{"formula": "CaCu5-type Pt₅Sr", "case": "r2SCAN structure", "xc": "r2SCAN + Boltzmann transport with a constant relaxation time", "remark": "this method missed its lab check on Hall coefficients for a constant mean free path; the mean Hall coefficient's sign depends on the scattering that is assumed", "weak-field ordinary Hall coefficient at 295 K with the magnetic field along the a axis [×10⁻¹⁰ m³/C]": 0.518, "ordinary weak-field Hall coefficient at 295 K with the field along the c axis (negative for electron-like carriers) [×10⁻¹⁰ m³/C]": 2.41, "direction-averaged initial slope dρ_H/dB of the ordinary Hall resistivity at 295 K (negative if electron-like) [×10⁻¹⁰ m³/C]": 1.15}
{"formula": "isolated neutral Si–Ca diatomic system", "case": "lowest electronic state found, classical scattering by the repulsive part of the potential, Si striking Ca at rest, by laboratory energy", "xc": "scalar-relativistic r2SCAN", "remark": "not checked against measurements", "stopping cross section due to elastic nuclear collisions at 170 eV [eV Å²]": 275, "stopping cross section due to elastic nuclear collisions at 510 eV [eV Å²]": 456, "stopping cross section due to elastic nuclear collisions at 1701 eV [eV Å²]": 652, "stopping cross section due to elastic nuclear collisions at 5102 eV [eV Å²]": 849}
{"formula": "InMe3 adsorbed on bare CoSi2(111), ending in a Si-Co-Si trilayer", "case": "coverage 0.91 per nm², reacted: split into InCH3 (on Co and Si), CH3 (on Co and Si) and CH3 (on Si), 2 In-C bonds opened", "xc": "vdW-DF2", "remark": "not checked against measurements; other products may be lower", "reactive adsorption energy from the gas (negative if exothermic) [eV]": -2.54}
{"formula": "InGaZnO₄ in a low-density amorphous state at 4.75 g/cm³", "case": "O atom (bonded to 1 In and 3 Zn; 3.64 Å from the defect) at an O vacancy holding one H (charge -1; as H on metal; the missing O was bonded to 2 In, 1 Ga and 1 Zn; nearest metals Zn at 2.1 Å, Ga at 2.2 Å, In at 2.6 Å, Ga at 3.2 Å and In at 3.2 Å)", "xc": "r2SCAN", "remark": "not checked against measurements; a learned potential made the glass; it may ionize in a larger cell; metals trap two of the electrons, and in HSE06 such forms are almost never as stable as charge +1; includes a lasting rearrangement of the glass; without the cell's charged background, about 0.2 eV higher per unit of positive charge; with the core hole its sign may differ", "initial-state contribution to the O 1s binding energy shift from the average over O atoms in the defect-free film [eV]": -0.19, "defect-induced initial-state shift in the O 1s binding energy of the same atom [eV]": 0.04}
{"formula": "Σ43 (335)[1-10] symmetric tilt grain boundary in rock-salt TiN", "xc": "r2SCAN", "remark": "not checked against measurements", "work of separation, W_sep [J/m^2]": 3.55}
{"formula": "OH adsorption complex on clean Cu(100)", "case": "coverage 0.99 per nm², intact", "xc": "r2SCAN+rVV10", "remark": "this method missed its lab check", "adsorption energy (negative if bound) [eV]": -3.44}
{"formula": "the bcc Mo(110) / Os2Al3-type Os2Al3(110) junction", "case": "listed from the bottom up, matched at 13:3 surface cells, strained by up to 1.9%, each crystal's close-packed rows turned from the last one's by 2°", "xc": "r2SCAN", "remark": "an idealized interface", "interlayer distance, lower Mo to upper Os₂Al₃ [Å]": 2.34, "shortest interfacial Mo–Al bond length, lower Mo to upper Os₂Al₃ [Å]": 2.65, "shortest interfacial Mo–Os bond length, lower Mo to upper Os₂Al₃ [Å]": 2.54}
{"formula": "single Rh adatom on bare rutile TiO2(110)", "case": "unreacted with the surface", "xc": "PBEsol", "remark": "the same calculation in r2SCAN+rVV10 missed its lab check; depends on the slab's thickness", "binding energy relative to the free atom (positive = bound) [eV]": 3.20}
{"formula": "the reaction SiH2N(CH3)2* → SiHN(CH3)2* + H* on Si-terminated tetragonal WSi2(112)", "xc": "harmonic transition-state theory on RPBE//rev-vdW-DF2", "log10 k_fwd (s⁻¹) at 200 °C": 8.1, "log10 k_fwd (s⁻¹) at 300 °C": 9.0, "log10 k_fwd (s⁻¹) at 400 °C": 9.6}
{"formula": "the reaction SiCl2* → SiCl* + Cl* on Si-terminated NbSi2(10-12)", "xc": "RPBE//rev-vdW-DF2", "remark": "not checked against measurements", "reaction energy with each species adsorbed separately [eV]": -0.69}
{"formula": "bare Ru(0001)", "case": "C atom (in CH3Zn; bonded to 3 H and Zn) of reacted ZnMe2 (split into CH3Zn (on Ru) and CH3 (on Ru)), coverage 0.99 per nm²", "xc": "RPBE ΔSCF on r2SCAN+rVV10 geometries", "remark": "not checked against measurements; other products may be lower; a charge-transfer final state, so the main line may lie higher", "core-level C 1s binding-energy shift (relative to C bonded to 3 H and Zn in gaseous ZnMe2, after adding the adsorbate-free surface's work function) [eV]": -1.74}
{"formula": "bare W(110)", "case": "reaction Hf(NEtMe)4 → C12H31HfN4* + H* (by C-H scission; Hf(NEtMe)4 = tetrakis(ethylmethylamido)hafnium) at a full inhibitor layer of trimethoxy(propyl)silane (bound by Si(nPr)(OMe)3 → SiC5H13O2* + CH2O* + ½ H2; 2.0 per nm²), less one molecule per cell,, 1.48 nm² cell", "xc": "rev-vdW-DF2//r2SCAN+rVV10", "remark": "not checked against measurements; the reference layer relaxed to a lower form", "reaction energy from the separated reactants to the adsorbed products [eV]": -1.28}